Calculated properties

crystal	case	functional	remark	result
OSG (SiCOH) with one methyl group per Si atom (modeled as Si22C22O33H66)	reaction Si-CH3 + CH3OH → Si-OCH3 + CH4 of one molecule with one Si-CH3 bond, at one 1.84 Å bond picked as typical, with the attacked Si bonded to 3 O and 1 C, and the leaving C to 3 H and 1 Si at angles of 110°, 111° and 113° to the bond, at the transition state	r2SCAN+rVV10	the glass is a bond-switching model	partial-Hessian imaginary frequency (remaining host atoms fixed) 1011 cm⁻¹; distance of the departing carbon atom from the attacked silicon atom 2.24 Å; Si···O separation of the attacked centre and the guest molecule's O 1.84 Å; O(molecule)–H(transferred) distance 1.15 Å; distance of the transferred hydrogen atom from the leaving carbon atom 1.43 Å
Na2Si2O5 (amorphous)	reaction Si-O + HF → Si-F + H-O of one molecule with one Si-O bond, at one 1.64 Å bond picked as typical, with the attacked Si bonded to 4 O, and the leaving O to 2 Si at an angle of 130° to the bond, at the transition state	r2SCAN+rVV10	a learned potential made the glass; other bonds change too; the highest of 2 saddles	partial-Hessian imaginary frequency (remaining host atoms fixed) 264 cm⁻¹; distance of the departing oxygen atom from the attacked silicon atom 1.81 Å; Si···F separation of the attacked centre and the guest molecule's F 1.97 Å; F(molecule)–H(transferred) distance 1.56 Å; distance of the transferred hydrogen atom from the leaving oxygen atom 1.00 Å
amorphous GeSe2	reaction Se-Se + H2S → Se-SH + H-Se of one molecule with one Se-Se bond, at one 2.34 Å bond picked for a low transition state, with the attacked Se bonded to 1 Se and 1 Ge, and the leaving Se to 1 Se and 1 Ge at an angle of 102° to the bond, at the transition state	r2SCAN+rVV10	a learned potential made the glass; other bonds change too	partial-Hessian imaginary frequency (remaining host atoms fixed) 60 cm⁻¹; distance d between the Se at the site of attack and the leaving Se 3.44 Å; Se···S separation of the attacked centre and the guest molecule's S 2.58 Å; S(molecule)–H(transferred) distance 1.51 Å; distance of the transferred hydrogen atom from the leaving selenium atom 1.96 Å
hydrogenated amorphous silicon, with 10% H (modelled as H12Si108)	reaction Si-H + HCl → Si-Cl + H2 of one molecule with one Si-H bond, at one 1.49 Å bond picked for a low transition state, with the attacked Si bonded to H at 1.49, Si at 2.34, Si at 2.36 and Si at 2.37 Å, and the leaving H to 1 Si, at the transition state	r2SCAN+rVV10	a learned potential made the glass; other bonds change too; the highest of 3 saddles; a higher saddle may lie on the way	partial-Hessian imaginary frequency (remaining host atoms fixed) 401 cm⁻¹; distance of the departing hydrogen atom from the attacked silicon atom 1.89 Å; Si···Cl separation of the attacked centre and the guest molecule's Cl 3.53 Å; Cl(molecule)–H(transferred) distance 3.05 Å; separation between the leaving and transferred hydrogen atoms 0.79 Å
Hf2Si2O5N2 (amorphous)	reaction Si-O + NH3 → Si-NH2 + H-O of one molecule with one Si-O bond, at one 1.61 Å bond picked for a low product, with the attacked Si bonded to 3 O and 1 N, and the leaving O to 1 Si and 1 Hf at an angle of 97° to the bond, at the transition state	r2SCAN+rVV10	a learned potential made the glass; the highest of 2 saddles	partial-Hessian imaginary frequency (remaining host atoms fixed) 1018 cm⁻¹; distance of the departing oxygen atom from the attacked silicon atom 1.87 Å; Si···N separation of the attacked centre and the guest molecule's N 1.85 Å; N(molecule)–H(transferred) distance 1.29 Å; distance of the transferred hydrogen atom from the leaving oxygen atom 1.18 Å